Simulation summary

* amorphous In-Ga-O with In:Ga = 1:5, O atom (bonded to 3 Ga; 2.79 Å from the defect) at an O vacancy holding one H (charge -1; as H on metal; the missing O was bonded to 1 In and 2 Ga; nearest metals Ga at 1.4 Å, Ga at 1.6 Å, In at 2.4 Å, Ga at 2.8 Å and Ga at 3.4 Å): r2SCAN (remark: such values missed their lab check; a learned potential made the glass; metals trap two of the electrons, and in HSE06 such forms are almost never as stable as charge +1) NQCC C_Q for ¹⁷O 5.70 MHz, electric field gradient asymmetry parameter 0.22
* reaction Ni(cyclo[CCHCHCHCH])(NO)* → Ni(NO)* + cyclo[CCHCHCHCH]* on Ni/Si-terminated NiSi(010) (axes b < a < c): optB88-vdW//rev-vdW-DF2 (remark: this method puts whole depositions too far uphill; an adsorbate's ring lies on the surface, and has nearly left its metal) reaction energy with each species adsorbed separately -0.03 eV